GaAl3N4 in Pm
functional: hybrid DFT (HSE06)
enthalpy of formation: -1.3 eV per atom

Cu2Nb8O21 in C2/m
functional: DFT (r2SCAN)
bulk modulus B_0: 225 GPa